DFT results

Calculations on Zn2PBr (I-42d, tetragonal) with PBEsol+D3(BJ) yield an average volume per atom of 22.1 Å^3/atom.
Calculations on a neutral missing Pd atom (V_Pd) in SrPdAuGa2 (Cmme, orthorhombic) (30-atom supercell) with OFR2 yield a density of states within about 0.4 eV of the Fermi energy of 0.465 states/eV per atom.
With HSE06+D3(BJ), we obtain for substitutional As on the S site (As_S) (site 3 of 7) in TaMo3S7Se (P3m1, trigonal) (substitution level 1/28) a density of states within about 0.4 eV of the Fermi energy of 0.135 states/eV per atom.
Calculations on AgGa2AsSeS (C222_1, orthorhombic) with r2SCAN meta-GGA yield a computed band gap of 0.53 eV.
Calculations on Cs2ZnSnTe4 (100) (I-42m, tetragonal) (9.0 Å slab) with HSE06 hybrid DFT yield a conduction band minimum below the vacuum level of 3.49 eV.
With HSE06 hybrid DFT, we obtain for a (010) film of Mn2Ir (about 7 Å thick, with Pt for the outermost Ir) a density of states within about 0.2 eV of the Fermi energy of 0.444 states/eV per atom, a spin polarization near the Fermi level of -18.01 % and a maximum atom-resolved spin moment of 4.301 μB.
Calculations on MgV2Cl6 (C2/m, monoclinic) with MACE-MPA-0+D3(BJ) (machine-learned potential) (remark: not the ground state) yield an average volume per atom of 21.3 Å^3/atom.
Calculations on Ti2Rh (I4/mmm, tetragonal) with r2SCAN-L (remark: doubtful: it includes the strain energy of another functional's geometry) yield an E_f of -0.62 eV/atom.
Calculations on rock-salt yttrium monoselenide (001) (Fm-3m, cubic) (14.2 Å slab) with PET-OMAD-S (machine-learned potential) yield a surface energy σ of 0.49 J/m^2.
With HSE06 hybrid DFT, we obtain for substitutional Cu on the Ag site (Cu_Ag) in Ca4AuAg2 (R-3m, rhombohedral) (substitution level 1/8) a ΔE_sub of 0.48 eV.
With BEEF-vdW, we obtain for a neutral missing Au atom (V_Au) (site 3 of 6) in SrAu10Zn2 (P-1, triclinic) (26-atom simulation cell, with respect to the elemental phases) (remark: doubtful: it includes the strain energy of another functional's geometry) an E_f of 0.34 eV.
Calculations on NaCN4H3O (Pmma, orthorhombic) with HSE06+D3 yield a computed direct band gap of 6.266 eV.
With r2SCAN meta-GGA, we obtain for PbHg3Se4 (Pmn2_1, orthorhombic) a CBM effective mass of 0.83 m_e.
Calculations on PdAs2 (palladium diarsenide) (Pa-3, cubic) with r2SCAN meta-GGA yield a crystallographic density Dx of 7.774 g cm⁻³, a mean NN distance of 2.454 Å, an a-axis length of 6.027 Å and an average distance from As to the nearest atom of 2.423 Å. In the lab, it shows a density of 7.94 g/cm³ (pyrite, 298 K) and a = 5.98 Å (pyrite).
With r2SCAN+rVV10, we obtain for Cd substituting for Li in layered LiRhO2 (R-3m) (1 in 13) a ΔE_sub of 4.00 eV.
Calculations on substitutional Sn on the Bi site (Sn_Bi) (9-fold site) in Sr5Bi3O (Fmmm, orthorhombic) (substitution level 1/12) with PET-OMAD-S (machine-learned potential) yield a ΔE_sub of 0.53 eV.